First-principles data

formula & symmetry & system & functional & remark & result \\
\hline
TaNbAsP & Imm2 & +2% biaxial strain in (001), no Poisson relaxation & PBE & - & average nearest-neighbor distance 2.597 Å; minimum distance from As to its nearest neighbors 2.655 Å; maximum first-shell As–neighbour separation r$_{max}$ 2.655 Å \\
NbNi$_{9}$Ga$_{2}$ & P4/mmm & +2% biaxial strain in (001), no Poisson relaxation & WC & doubtful: the average over energy may be far from the value at the Fermi level itself, and can even change the other way & average DOS within approximately ±0.4 eV of the Fermi level 0.570 states/eV per atom \\